DFT results

formula & system & method & remark & result \\
\hline
otherwise H-saturated Si(110) surface & band of the Si-Si stretch of SiH3 bonded to Si (mixed with the motion of the slab's own bonds; one mode per cell) at the reacting site after the step Si2H6(g) → SiH3* + SiH3* (at two bonded surface atoms (bare Si and bare Ge)), supercell cross-section 1.3 nm² & r2SCAN+rVV10 & not checked against measurements; the product may have lower forms; less sure, as it couples to atoms that were held & infrared intensity (per cell, field normal to the surface) 0.0 km/mol \\
the reaction SiCl3OC(CH3)(CHC(CH3)(O))* → SiCl2OC(CH3)(CHC(CH3)(O))* + Cl* on Ni/Si-terminated NiSi(010) (axes b < a < c) & - & optB88-vdW//rev-vdW-DF2 & the same calculation in rev-vdW-DF2 missed its lab check; a lower, chelated state may have been missed & activation barrier from the adsorbed reactant 0.68 eV \\